DFT results

Within r²SCAN+rVV10, single Sb atom on freestanding 1H-phase MoSe₂ monolayer with two Se vacancies on opposite faces at nearest sites (where it lands) (remark: this method missed its lab check) is found to have an out-of-plane distance from the center plane of the sheet of 2.15 Å.
Within rev-vdW-DF2, one Sn atom on free-standing pristine monolayer 1H-TaS2 (at the transition state for passing through) is found to have an out-of-plane distance from the center plane of the sheet of 1.17 Å, an electrons lost by Sn according to Bader charge analysis of 0.86 e, a Hirshfeld magnetic moment of Sn of 0.00 Bohr magnetons, a N↑ − N↓ of 0 Bohr magnetons, a minimum Sn–S separation of 2.35 Å and a minimum Sn–Ta separation of 2.69 Å.
Within r²SCAN+rVV10, one Ag atom on free-standing graphene with a divacancy (at the transition state for passing through) is found to have an out-of-plane distance from the center plane of the sheet of 1.36 Å, an electrons lost by Ag according to Bader charge analysis of 0.51 e, a minimum Ag–C separation of 2.26 Å and a distortion energy of the sheet of 0.73 eV.
one H atom on free-standing pristine hexagonal bilayer SiO2 (at the transition state for passing through) was studied in r²SCAN+rVV10, where its vertical distance from the central plane of the sheet equals 2.50 Å, its atoms-in-molecules (Bader) charge of the hydrogen atom equals 0.01 e, its magnetic moment in the PAW sphere of H equals 0.38 μB, its distance d(H–O) from the guest H to the sheet's closest O equals 2.65 Å, its distance d(H–Si) from the guest H to the sheet's closest Si equals 3.15 Å and its greatest distance by which a membrane atom is displaced equals 0.03 Å.
Within r²SCAN+rVV10, one Ca atom adsorbed on freestanding graphene with an SW defect (at the transition state for passing through) is found to have an out-of-plane distance from the center plane of the sheet of 0.26 Å, an electrons lost by Ca according to Bader charge analysis of 1.39 e, a Hirshfeld magnetic moment of Ca of 0.06 Bohr magnetons, a N↑ − N↓ of 0 Bohr magnetons, a minimum Ca–C separation of 2.13 Å and a distortion energy of the sheet of 9.25 eV.
one Sc atom on free-standing pristine monolayer h-BN (where it lands) was studied in r²SCAN+rVV10 (remark: this method missed its lab check), where its out-of-plane distance from the center plane of the sheet equals 2.09 Å.
single Sr atom on free-standing monolayer 1H-TaS₂ with a single Ta vacancy (at the transition state for passing through) was studied in rev-vdW-DF2 (remark: the highest hop lies on one face, not in the crossing), where its out-of-plane distance from the center plane of the sheet equals 2.78 Å, its electrons lost by Sr according to Bader charge analysis equals 1.53 e, its Hirshfeld magnetic moment of Sr equals 0.02 Bohr magnetons, its N↑ − N↓ equals 0.51 Bohr magnetons, its minimum Sr–S separation equals 2.77 Å and its minimum Sr–Ta separation equals 3.70 Å.
Co single atom on pristine 1T-phase ZrS₂ monolayer, free-standing (at the transition state for passing through) was studied in r²SCAN+rVV10, where its out-of-plane distance from the center plane of the sheet equals 0.13 Å, its electrons lost by Co according to Bader charge analysis equals 0.18 e, its Hirshfeld magnetic moment of Co equals 1.08 Bohr magnetons, its N↑ − N↓ equals 1 Bohr magnetons, its minimum Co–S separation equals 2.12 Å and its minimum Co–Zr separation equals 2.36 Å.